Mo$_6$PtAg [#200], neutral Ag$_{\mathrm{Pt}}$, 32-atom cell, from the pure elements by rSCAN (remark: doubtful: it includes the strain energy of another functional's geometry) → defect formation enthalpy ΔH$_f$ 2.13 eV
IrPtSi [F-43m], (110) surface, 9.9 Å film by r2SCAN+D3(BJ)-ATM → work function 5.10 eV
Hf$_4$Sb$_2$AsP [#164], neutral As$_{\mathrm{Sb}}$, 32-atom cell by HISS (remark: doubtful) → mean density of states in a window of roughly ±0.4 eV centred on E$_F$ 0.197 states/eV per atom
H$_8$N$_2$ClF [#216] by DFT-r2SCAN → electron band mass 0.44 m_e
Hf$_2$CSb [#166] by rev-vdW-DF2 → mean density of states in a window of roughly ±0.2 eV centred on E$_F$ 0.503 states/eV per atom, average band velocity magnitude at E$_F$ 5.173 10⁵ m/s
YGa$_2$AlN$_4$ [#25] by DFT-PBEsol → average volume per atom 12.5 Å3/atom
LaBi$_2$Sn$_3$O$_6$Br$_3$ [#8] by DFT-r2SCAN → formation enthalpy -1.74 eV per atom
TaNb2WS8 [Pmm2], Sb substituting for S (next to 1 Nb and 2 Ta), 1 in 16 by HISS+SOC → mean density of states in a window of roughly ±0.4 eV centred on E$_F$ 0.313 states/eV per atom
ordered TaW$_{0.5}$Mo$_{0.5}$ [#123] by PET-MAD-S 1.6 (machine-learned potential) → lowest q = 0 optical phonon frequency ν$_{opt}$ (minus sign if imaginary) 100.5 cm⁻¹
V$_3$Ni$_2$ [#139], (001) surface plane, 9.5 Å film by vdW-DF (remark: doubtful: it includes the strain energy of another functional's geometry) → surface energy per unit area 3.00 J m⁻²
ordered MoS$_{0.5}$Te$_{1.5}$ [#31] by r2SCAN+rVV10 → lattice parameter a 3.447 angstrom, b lattice parameter 5.960 angstrom, c lattice constant 13.98 angstrom, crystallographic density D$_x$ 7.016 g/cc, nearest-neighbor distance averaged over all atoms 2.565 angstrom, mean spacing of neighbouring layers 6.990 angstrom
UHg$_2$ [#191], (11$\bar{2}$0) surface plane, 10.1 Å film by DFT-PBEsol → mean density of states in a window of roughly ±0.2 eV centred on E$_F$ 1.931 states/eV per atom, spin polarisation near the Fermi level 56.33 %, maximum local spin moment 2.622 Bohr magnetons
CaAuP [#194], (11$\bar{2}$0) surface plane, 4.2 Å film by AM05 → calculated band gap E$_g$ 0.94 eV
TaW$_3$MoN$_5$ [#156], neutral W$_{\mathrm{Mo}}$, 40-atom cell by DFT-r2SCAN → average outward relaxation of the first-neighbor shell around the defect -0.017 angstrom
ZrSn$_2$SSe$_5$ [#8], atomically thin sheet, 1 layer by DFT-r2SCAN → electron affinity (EA) 5.52 eV
AgCl [#160], (11$\bar{2}$0) surface plane, 4.2 Å film by DFT-PBEsol → electron affinity (EA) 3.97 eV; vs lab value: AgCl (Fm-3m): electron affinity = 3 eV
Pt4S6SeTe [P3m1], neutral Pt vacancy (site 4 of 4), 36-atom cell by HSE06+D3(BJ) → mean density of states in a window of roughly ±0.4 eV centred on E$_F$ 0.208 states/eV per atom
InGaTe2 [P-3m1], sheet, 2 layers by MS-B86bl → electron affinity (EA) 3.90 eV
NiFe$_2$Se$_4$, slab model of the (001) surface, about 10 Å thick, with Te for the outermost Se by DFT-PBEsol → mean density of states in a window of roughly ±0.2 eV centred on E$_F$ 0.974 states/eV per atom, spin polarisation near the Fermi level -31.62 %, maximum local spin moment 2.277 Bohr magnetons
Zr$_4$N$_3$ [#2], P$_{\mathrm{N}}$ (site 1 of 2), 1 in 12 by r2SCAN+D3(BJ)-ATM → mean density of states in a window of roughly ±0.4 eV centred on E$_F$ 0.373 states/eV per atom
Sb$_2$SeTe$_2$ [#12], atomically thin sheet, 1 layer by rev-vdW-DF2 → valence band maximum below the vacuum level 5.30 eV
SrCuP [#187] by PET-OMat-S (machine-learned potential) (remark: without LO-TO splitting) → maximum zone-center phonon frequency (no LO-TO splitting) 258 cm⁻¹
AgAlO2 [Pna21], Ta substituting for Al, 1 in 8 by DFT-r2SCAN → lattice parameter a 5.393 angstrom, b lattice parameter 6.862 angstrom, c lattice constant 5.722 angstrom, average distance from the dopant site to its 4 nearest neighbors 1.892 angstrom, ΔV/V (per-atom volumes) 3.955 %
SrAgVTe$_3$ [#11], neutral Vac$_{\mathrm{V}}$, 24-atom cell by DFT-r2SCAN → mean density of states in a window of roughly ±0.4 eV centred on E$_F$ 0.518 states/eV per atom, spin polarisation near the Fermi level 40.99 %, total spin magnetic moment of the cell 3.972 Bohr magnetons, maximum local spin moment 2.205 Bohr magnetons
NbRhAs2 [Pnma], Co substituting for Rh, 1 in 8 by DFT-r2SCAN → substitutional energy 0.86 eV
ScIn$_5$CN$_5$ [#1], far pair by r2SCAN+rVV10 (remark: doubtful: it includes the strain energy of another functional's geometry) → energy of the pair relative to the two isolated defects -0.575 eV
Pd$_8$AuSn$_6$ [#148], (10$\bar{1}$1) surface plane, 12.4 Å film by HSE12s → mean density of states in a window of roughly ±0.2 eV centred on E$_F$ 0.356 states/eV per atom
Ag3Al4 [R3], neutral Ag-on-Al antisite (site 1 of 2), 28-atom cell by DFT-PBEsol → mean density of states in a window of roughly ±0.4 eV centred on E$_F$ 0.330 states/eV per atom
Ni$_2$GaS$_3$ [#9], neutral Ga$_{\mathrm{Ni}}$ (site 2 of 2), 36-atom cell by DFT-PBEsol → mean density of states in a window of roughly ±0.4 eV centred on E$_F$ 0.684 states/eV per atom
Zr$_2$N$_2$O [#139], (100) surface plane, 10.0 Å film by DFT-r2SCAN → surface energy per unit area 1.14 J m⁻²
Al$_5$PSb$_3$As [#8] by HSE06@PBE → calculated band gap E$_g$ 1.39 eV
Y$_3$ScO$_6$ [#36] by DFT-HSE06 → lattice parameter a 8.901 angstrom, b lattice parameter 10.92 angstrom, c lattice constant 5.523 angstrom